{"compound": "Ga₂O₃ (amorphous)", "system": "O atom (bonded to 3 Ga; 3.35 Å from the defect) at an O vacancy holding two H (charge +2; as one H on metal and a hydroxyl; the missing O was bonded to 4 Ga; nearest metals Ga at 1.8 Å, Ga at 2.1 Å, Ga at 2.2 Å, Ga at 2.4 Å and Ga at 3.3 Å)", "method": "r2SCAN", "remark": "such values missed their lab check; a learned potential made the glass", "C_Q(¹⁷O) [MHz]": 6.49, "electric field gradient asymmetry parameter": 0.24}
{"compound": "bare Pt(111)", "system": "reaction HfCl4 → HfCl3* + Cl* at a full inhibitor layer of acetic acid (bound by AcOH → C2H3O2* + ½ H2; 7.2 per nm²), less one molecule per cell,, 1.67 nm² cell", "method": "r²SCAN+rVV10", "remark": "not checked against measurements; includes a rearrangement of the surface; the inhibitors move aside, over an unknown barrier", "reaction energy from the separated reactants to the adsorbed products [eV]": -1.55}
{"compound": "zinc-blende GeSi", "space_group": "F-43m", "system": "Pd on Ge's site, with the pure elements as reservoirs", "method": "rev-vdW-DF2 with HSE06 band edges", "remark": "not checked against measurements", "formation energy (E_F = E_g/2) [eV]": 0.75, "thermodynamically stable charge state at E_F = E_VBM + E_g/2 [e]": 0.00}
{"compound": "ZB Al₀.₇₅Sc₀.₂₅N:Ca (Ca on 18.8% of cation sites, compensating V_N on 6.25% of N sites)", "system": "stress-free, one quasi-random Al27Sc12Ca9N45 cell", "method": "r²SCAN+rVV10", "remark": "not checked against measurements", "cell length a [Å]": 4.630}
{"compound": "bond cleavage in CH₂NH* yielding CH₂N* + H* on ε-TaN(101̄1) terminated by N atoms", "method": "RPBE//rev-vdW-DF2", "energy barrier for the surface reaction from the adsorbed initial state [eV]": 1.50, "E_TS relative to the gas-phase reactant [eV]": -0.95}
{"compound": "Hf3Ni7", "space_group": "P-1", "system": "r2SCAN structure, axes a < b < c", "method": "HSE06", "resistivity × mean free path (constant MFP, based on direction-averaged conductivity) [×10⁻¹⁶ Ω m²]": 22.4}
{"compound": "InGaZnO₄ quenched into the amorphous state at 3 K ps⁻¹", "system": "O atom (bonded to 2 In and 2 Zn; 3.64 Å from the defect) at interstitial H (charge -1; as a hydroxyl; nearest metals Zn at 2.3 Å, Zn at 2.5 Å, In at 2.6 Å, In at 2.6 Å and Ga at 3.0 Å)", "method": "r2SCAN", "remark": "not checked against measurements; a learned potential made the glass; it may ionize in a larger cell; metals trap two of the electrons, and in HSE06 such forms are almost never as stable as charge +1; without the cell's charged background, about 0.2 eV higher per unit of positive charge; with the core hole its sign may differ", "O 1s BE shift (initial state only) vs. mean O BE of the defect-free film [eV]": 0.21, "defect-induced initial-state shift in the O 1s binding energy of the same atom [eV]": 0.26}
{"compound": "interstitial N₂ molecule in a-InZnO with In:Zn = 1:2", "system": "at a site beside a void where it rests at charge 0 as an N2 molecule, with N bonded to no metal, and N bonded to In at 2.45 Å, Fermi level at the conduction band minimum, against N2 gas", "method": "HSE06 (relaxed in HSE06)", "remark": "a learned potential made the glass; not checked against measurements; without dispersion; one site in one model", "ΔE_f (charge 0) [eV]": 1.60}
{"compound": "Zr(NMe2)4 adsorbed on hydroxylated bixbyite Y2O3(111), with 3.1 bridging OH per nm²", "system": "coverage 0.52 per nm², intact", "method": "HSE06-D3//r²SCAN+rVV10", "remark": "not checked against measurements", "ΔE_ads (negative means binding) [eV]": -2.67}
{"compound": "Zr2Rh", "space_group": "I4/mcm", "system": "r2SCAN structure", "method": "PBEsol", "remark": "the lattice has imaginary phonons at 295 K in one or more functionals", "Sharvin conductance per unit area through the (001) plane [×10¹⁵ S/m²]": 0.631, "Sharvin conductance per unit area through the (100) plane [×10¹⁵ S/m²]": 0.692, "Sharvin conductance per unit area through the (110) plane [×10¹⁵ S/m²]": 0.690, "Sharvin conductance per unit area through the (101) plane [×10¹⁵ S/m²]": 0.691, "Sharvin conductance per unit area through the (111) plane [×10¹⁵ S/m²]": 0.704}
{"compound": "H⁻ production by DEA to gas-phase SiH₃I with SiH₂I as the neutral fragment", "method": "B2GP-PLYP-D3(BJ)//ωB97X-D3(BJ)", "remark": "not checked against measurements", "thermochemical reaction threshold ΔE(0 K) [eV]": 3.20}
{"compound": "wurtzite ZnO", "space_group": "P63mc", "system": "Ni on Zn's site, charge +1, spin 3/2, about C3v symmetry, nucleus: Ni with 4 O at 1.86 to 1.87 Å, part of the defect and with the most spin", "method": "r²SCAN on HSE06 geometries", "remark": "not checked against measurements", "⁶¹Ni quadrupole coupling constant [MHz]": -1.00}